DFT results

Q: What does PBE0 give for w-AlN (remark: the highest polar mode's)?
A: The TO(Γ) frequency is 679 cm⁻¹.
When AlN (P63mc) is measured, the zone-centre TO phonon is 670.8 cm⁻¹ (wurtzite, E1, Raman spectroscopy).

Q: What does r²SCANh give for ZrSnS3 (Pnma, no. 62) (remark: the highest polar mode's)?
A: The TO(Γ) frequency is 338 cm⁻¹.

Q: What does r²SCAN+rVV10 give for CdSiP2 (I-42d) (remark: the highest polar mode's)?
A: The TO(Γ) frequency is 484 cm⁻¹.

Q: What does B3LYP give for KNb3O8 (Cmcm, no. 63) (remark: the highest polar mode's)?
A: The TO(Γ) frequency is 1000 cm⁻¹.

Task: estimate the rev-vdW-DF2 result for B2 TlCl.
Answer: TO(Γ) frequency 55.5 cm⁻¹
In the lab, it shows a zone-centre TO phonon of 63 cm⁻¹ (infrared reflectivity oscillator fit).

Task: estimate the BEEF-vdW result for zinc-blende AlAs (F-43m).
Answer: TO(Γ) frequency 346 cm⁻¹
When it is measured, the zone-centre TO phonon is 360 cm⁻¹ (298 K).

Task: estimate the MS2 result for NaI (Fm-3m).
Answer: TO(Γ) frequency 112 cm⁻¹
As measured, it has a zone-centre TO phonon of 116 cm⁻¹ (NaCl type, infrared absorption).

Task: estimate the r²SCAN0 result for NdVO4 (I41/amd) (remark: the highest polar mode's).
Answer: TO(Γ) frequency 836 cm⁻¹

Q: What does r²SCAN+D3 give for cubic BaZrO3 (Pm-3m, no. 221) (remark: the highest polar mode's)?
A: The TO(Γ) frequency is 505 cm⁻¹.

Q: What does BEEF-vdW give for rock-salt TiN (Fm-3m)?
A: The TO(Γ) frequency is 504 cm⁻¹.

Task: estimate the HSE06 result for cubic BaF2.
Answer: TO(Γ) frequency 172 cm⁻¹
Measurements on it find a zone-centre TO phonon of 189 cm⁻¹ (infrared absorption maximum).

Q: What does RPBE give for rocksalt EuSe (Fm-3m, no. 225)?
A: The TO(Γ) frequency is 119 cm⁻¹.
In the lab, it shows a zone-centre TO phonon of 134 cm⁻¹ (cubic, 2 K, IR measurement).

Q: What does vdW-DF3-opt2 give for zincblende AlP?
A: The TO(Γ) frequency is 432 cm⁻¹.
In the lab, AlP (F-43m) shows a zone-centre TO phonon of 54.5 meV (zincblende).

Q: What does HSE06+D3 give for cubic ZrO2 (Fm-3m)?
A: The TO(Γ) frequency is 276 cm⁻¹.
As measured, it has a zone-centre TO phonon of 354 cm⁻¹ (fluorite).

Q: What does r²SCAN0 give for delafossite CuInO2 (remark: the highest polar mode's)?
A: The TO(Γ) frequency is 633 cm⁻¹.

Q: What does revPBE+D3 give for rocksalt SrS (Fm-3m, no. 225)?
A: The TO(Γ) frequency is 190 cm⁻¹.
As measured, SrS (Fm-3m) has a zone-centre TO phonon of 194 cm⁻¹ (NaCl type).

Q: What does PBE+D3 give for 2H-WSe2 (remark: the highest polar mode's)?
A: The TO(Γ) frequency is 302 cm⁻¹.

Q: What does r²SCANh give for B1 NaBr?
A: The TO(Γ) frequency is 138 cm⁻¹.
Experimentally, NaBr (Fm-3m) has a zone-centre TO phonon of 135 cm⁻¹ (far-infrared spectroscopy).

Q: What does HSE06+D3 give for zincblende CdTe?
A: The TO(Γ) frequency is 150 cm⁻¹.
In the lab, it shows a zone-centre TO phonon of 140 cm⁻¹ (zincblende, 300 K, FIR reflectivity and Raman).

Task: estimate the RPBE result for ZnWO4 (P2/c, no. 13) (remark: it relaxed far from the starting structure; the highest polar mode's).
Answer: TO(Γ) frequency 860 cm⁻¹

Q: What does PBE0 give for BiTeI (P3m1, no. 156) (remark: the highest polar mode's)?
A: The TO(Γ) frequency is 154 cm⁻¹.

Task: estimate the HSEsol result for scheelite-type SrMoO4 (remark: the highest polar mode's).
Answer: TO(Γ) frequency 837 cm⁻¹

Q: What does HSEsol give for spinel ZnGa2O4 (Fd-3m) (remark: the highest polar mode's)?
A: The TO(Γ) frequency is 574 cm⁻¹.

Q: What does PBE give for cubic HgTe (F-43m, no. 216)?
A: The TO(Γ) frequency is 96.5 cm⁻¹.
Measurements on it find a zone-centre TO phonon of 14.6 meV (zincblende, 4 K).